Formula, Space group, Functional, Formation enthalpy [eV per atom], experiment
CdPd3, I4/mmm, DFT (r2SCAN), -0.30, -
Pt3Ta, P21/m, DFT (r2SCAN), -0.77, -
BeTe, F-43m, hybrid DFT (HSE06), -0.50, -
AlSrSiH, P3m1, r²SCAN+rVV10, -0.54, -
In4Pd17Se4, I4/m, DFT (r2SCAN), -0.43, -
TaMg15Si16O48, Cm, DFT (r2SCAN), -2.76, -
In3AsS2, Pmma, DFT (r2SCAN), -0.55, -
24R-SiC, R3m, r²SCAN+rVV10, -0.32, "SiC (3C, F-43m): formation enthalpy = -62.7 kJ/mol (298 K)"
Ca2CuGe2, C2/m, DFT (r2SCAN), -0.61, -
SnNiScLi, F-43m, DFT (r2SCAN), -0.63, -
TbRbS2, R-3m, r²SCAN+rVV10, -2.18, -
TcHf15O32, P1, DFT (r2SCAN), -3.65, -
orthorhombic La2CoO4, Cmce, DFT (r2SCAN), -2.94, -
ZnC2Se2O6F6, R-3, HSE06+D3, -1.15, -
Nb5S2, I4/mmm, DFT (r2SCAN), -0.66, -
Hf4Co2In5, Pbam, DFT (r2SCAN), -0.26, -